Calculated properties

Task: estimate the HSE06 result for the (11-20) face of Au1 K5 P2 [R-3m, no. 166] (5.6 Å thick layer).
Answer: E<sub>vac</sub> − E<sub>CBM</sub> 1.46 eV

Task: estimate the rev-vdW-DF2 result for the (010) face of S5 Sc4 Se1 [C2/m, no. 12] (3.7 Å thick layer).
Answer: E<sub>vac</sub> − E<sub>CBM</sub> 4.65 eV

Task: estimate the rev-vdW-DF2 result for a sheet of SiAsS [P-1] (4 layers).
Answer: E<sub>vac</sub> − E<sub>CBM</sub> 4.07 eV

Q: What does r2SCAN+rVV10 give for the (100) face of Ag1 Rb2 Se4 V1 [Fddd, no. 70] (5.9 Å thick layer)?
A: The E<sub>vac</sub> − E<sub>CBM</sub> is 3.74 eV.